Computed values

H atom loss from gaseous GaHBr to form GaBr by r2SCAN-D4//ωB97X-D3(BJ) (remark: not checked against measurements) -> bond cleavage energy at 0 K 1.15 eV
the gas-phase dissociation ReO3(OMe) → ReO3 + OCH3 by PBE0-D3(BJ)//ωB97X-D3(BJ) (remark: not checked against measurements) -> bond cleavage energy at 0 K 4.11 eV